First-principles data

ZrGa2Al in I-4m2 by HSE → bulk modulus 110 GPa